Calculated properties

According to MACE-MPA-0 (machine-learned potential), ordered Cd0.5Hg0.5S0.5Se0.5 [R3m, No. 160] has an atomic volume of 28.7 A^3/atom. According to DFT-PBEsol, MgCdZnS3 [Cm, No. 8] has an atomic volume of 22.0 A^3/atom. According to DFT-r2SCAN, VAu [P4/nmm, No. 129] (at p = 16 GPa) has an atomic volume of 14.4 A^3/atom. At the MACE-MPA-0 (machine-learned potential) level, Sc6Ni2PdZn3 [Cmmm, No. 65] shows an atomic volume of 17.6 A^3/atom.